r2SCAN+U gives a randomly mixed alloy of NiW₀.₇₅Mo₀.₂₅O₄ in No. 13 a mixing energy of -0.1 meV per atom, a solid-solution interaction parameter W of -0.004 eV per shared site, a net magnetic spin moment μ_spin of 0.00 μ_B/atom, a theoretical density of 7.37 g/cm^3 and an excess volume relative to Vegard's law of -0.1 %. r2SCAN predicts that a randomly mixed alloy of Cu₃As₀.₆₂₅Sb₀.₃₇₅Se₄ in No. 121 has a mixing energy of 1.4 meV per atom, a solid-solution interaction parameter W of 0.048 eV per shared site, a theoretical density of 5.69 g/cm^3 and an excess volume relative to Vegard's law of 0.0 %. r2SCAN+U predicts that a random alloy of V0.625Ge0.375O2 in P42/mnm has a mixing energy of -4.2 meV per atom, a solid-solution interaction parameter W of -0.054 eV per shared site, a net magnetic spin moment μ_spin of 0.21 μ_B/atom, a theoretical density of 5.24 g/cm^3 and an excess volume relative to Vegard's law of -0.2 %. r2SCAN predicts that a randomly mixed alloy of (Sr₀.₁₂₅Ca₀.₈₇₅)₂SiO₄ in No. 14 has a mixing energy of 5.4 meV per atom, a solid-solution interaction parameter W of 0.173 eV per shared site, a theoretical density of 3.50 g/cm^3 and an excess volume relative to Vegard's law of 0.2 %. r2SCAN+rVV10 gives a randomly mixed alloy of In₀.₉₃₈Mo₀.₀₆₂P in No. 216 a mixing energy of 30.3 meV per atom, a solid-solution interaction parameter W of 1.033 eV per shared site, a theoretical density of 4.77 g/cm^3 and an excess volume relative to Vegard's law of 0.3 %. r2SCAN predicts that a randomly mixed alloy of (Al₀.₂₅Rh₀.₇₅)₂O₃ in No. 167 has a mixing energy of 37.5 meV per atom, a solid-solution interaction parameter W of 0.500 eV per shared site, a theoretical density of 7.10 g/cm^3 and an excess volume relative to Vegard's law of 0.6 %. r2SCAN predicts that a randomly mixed alloy of Cu₂Zn₀.₇₅Mn₀.₂₅SiS₄ in No. 31 has a mixing energy of 0.4 meV per atom, a solid-solution interaction parameter W of 0.018 eV per shared site, a net magnetic spin moment μ_spin of 0.00 μ_B/atom, a theoretical density of 3.99 g/cm^3 and an excess volume relative to Vegard's law of 0.0 %. r2SCAN predicts that a randomly mixed alloy of Nb₀.₅Mn₀.₅NiP in No. 62 has a mixing energy of 14.3 meV per atom, a solid-solution interaction parameter W of 0.171 eV per shared site, a theoretical density of 7.23 g/cm^3 and an excess volume relative to Vegard's law of 1.1 %. r2SCAN gives a randomly mixed alloy of SrON in No. 139 a mixing energy of 129.3 meV per atom, a solid-solution interaction parameter W of 0.776 eV per shared site, a theoretical density of 4.33 g/cm^3 and an excess volume relative to Vegard's law of 2.5 %. r2SCAN+rVV10 gives a randomly mixed alloy of (Bi₀.₆₂₅Cr₀.₃₇₅)₂Te₃ in No. 166 a mixing energy of 17.3 meV per atom, a solid-solution interaction parameter W of 0.184 eV per shared site, a net magnetic spin moment μ_spin of 0.45 μ_B/atom, a theoretical density of 7.15 g/cm^3 and an excess volume relative to Vegard's law of 1.9 %. r2SCAN predicts that a random alloy of Sc0.5Ta0.5CoGe in Pnma has a mixing energy of 23.4 meV per atom, a solid-solution interaction parameter W of 0.281 eV per shared site, a theoretical density of 9.29 g/cm^3 and an excess volume relative to Vegard's law of -0.1 %. r2SCAN gives a randomly mixed alloy of GaPAs (As content 75%) in No. 186 a mixing energy of 4.5 meV per atom, a solid-solution interaction parameter W of 0.048 eV per shared site, a theoretical density of 5.02 g/cm^3 and an excess volume relative to Vegard's law of -0.1 %. r2SCAN gives a random alloy of Cr0.75Ta0.25B2 in P6/mmm a mixing energy of 9.3 meV per atom, a solid-solution interaction parameter W of 0.148 eV per shared site, a theoretical density of 7.11 g/cm^3 and an excess volume relative to Vegard's law of 1.3 %. r2SCAN gives a random alloy of Co1.5Ni0.5MnSn in Fm-3m a mixing energy of -30.0 meV per atom, a solid-solution interaction parameter W of -0.320 eV per shared site, a net magnetic spin moment μ_spin of 1.38 μ_B/atom, a theoretical density of 9.01 g/cm^3 and an excess volume relative to Vegard's law of 1.0 %. r2SCAN gives a randomly mixed alloy of (Y₀.₆₂₅Ca₀.₃₇₅)₂Ru₂O₇ in No. 227 a mixing energy of -23.0 meV per atom, a solid-solution interaction parameter W of -0.540 eV per shared site, a theoretical density of 5.76 g/cm^3 and an excess volume relative to Vegard's law of 0.0 %. r2SCAN+rVV10 predicts that a random alloy of Mg0.75Ag0.25Te in P63mc has a mixing energy of 51.5 meV per atom, a solid-solution interaction parameter W of 0.550 eV per shared site, a net magnetic spin moment μ_spin of 0.01 μ_B/atom, a theoretical density of 4.38 g/cm^3 and an excess volume relative to Vegard's law of 1.2 %.